OH-terminated α-cristobalite SiO<sub>2</sub>(101) with 4.9 single Si-OH groups per nm², band of the O-H stretch of weakly hydrogen-bonded OH bonded to Si (2 modes per cell) at the reacting site after the step O-SiMe3* + ZrCl4 → O-ZrCl3* + SiMe3Cl (earlier: SiMe3(NMe2) binds at O-H and loses NMe2 as HNMe2), cell area 1.6 nm² by r2SCAN+rVV10 (remark: not checked against measurements; the product may have lower forms) -> integrated IR absorption intensity per cell, polarised along the surface normal 81 km/mol